Simulation summary

Within DFT-PBEsol, AgSbOTe (P3m1) is found to have an average volume per atom of 21.1 Å^3/atom.

Al<sub>4</sub>GaP<sub>7</sub>N<sub>12</sub> (P3m1) was studied in DFT-PBEsol (remark: doubtful), where its E<sub>f</sub> equals -0.11 eV atom⁻¹.

Within DFT-PBEsol, TaNbP<sub>2</sub> (P1) (Imm2-type ordering) is found to have an average volume per atom of 15.5 Å^3/atom.

GeMoS<sub>2</sub>Se<sub>2</sub> (Cm) (lattice parameters set to SnMoS<sub>2</sub>Se<sub>2</sub> values) was studied in DFT (LDA), where its DOS within ~0.2 eV of E<sub>F</sub> equals 0.459 states/eV per atom.

SnGeO<sub>4</sub> (Cmmm) was studied in AM05, where its average volume per atom equals 11.1 Å^3/atom.

Within PBE+D3(BJ), HfTe2 (P-3m1) is found to have a DOS within ~0.2 eV of E<sub>F</sub> of 0.297 states/eV per atom, a mean magnitude of the group velocity on the Fermi surface of 5.122 10⁵ m/s, a modulus of rigidity (Hill average) of 25.67 GPa, an isotropic Young's modulus in the Voigt–Reuss–Hill (VRH) scheme of 60.98 GPa, an elastic tensor component C<sub>11</sub> of 78.76 GPa and an elastic tensor component C<sub>12</sub> of 13.99 GPa.

FePtB<sub>2</sub> (Amm2) was studied in PET-OMat-S (machine-learned potential) (remark: without LO-TO splitting), where its maximum zone-center phonon frequency (no LO-TO splitting) equals 603 cm^-1.

Within DFT-PBEsol, NaLiS<sub>2</sub> (P6<sub>3</sub>/mmc) ((0001) biaxial strain, ε = +3%) is found to have a harmonic mean of the directional hole effective masses of 0.761 m0, an energy difference ΔE with respect to the unstrained lattice of 7.360 meV per atom and an average of the two in-plane principal stresses (tension taken as positive) of 2.052 GPa.

Within DFT-PBEsol, InGaScAlO<sub>6</sub> (R3) is found to have an E<sub>f</sub> of -2.53 eV atom⁻¹.

Within DFT-PBE, SnSiO<sub>4</sub> (C222<sub>1</sub>) (remark: doubtful) is found to have a Poisson's ratio (Hill) of 0.052.

bcc Nb was studied in rSCAN, where its DOS within ~0.2 eV of E<sub>F</sub> equals 1.474 states/eV per atom and its mean magnitude of the group velocity on the Fermi surface equals 5.773 10⁵ m/s.

Within DFT (LDA), InScN2 (P3m1) is found to have an incompressibility of 143 GPa.

Cu<sub>4</sub>SbAs (P4mm) was studied in MACE-MPA-0 (machine-learned potential), where its average volume per atom equals 15.5 Å^3/atom.

VWN<sub>2</sub> (Amm2) (uniaxial [001] strain of +1.5%) was studied in DFT-PBEsol, where its a equals 2.795 Å, its unit cell dimension b equals 5.458 Å, its lattice constant c equals 9.825 Å, its crystal density equals 11.64 g/cm^3, its ⟨d<sub>NN</sub>⟩ equals 2.108 Å and its shortest N–X distance (X in the first shell) equals 2.101 Å.

AgGa (Pm-3m) was studied in r²SCAN+D3(BJ) (remark: doubtful), where its mean magnitude of the group velocity on the Fermi surface equals 11.65 10⁵ m/s.

Within MACE-MPA-0 (machine-learned potential), In4SbAs3 (P-43m) (+2% biaxial strain in the (001) plane) is found to have a lowest zone-center optical phonon frequency (negative if imaginary) of 49.16 cm^-1.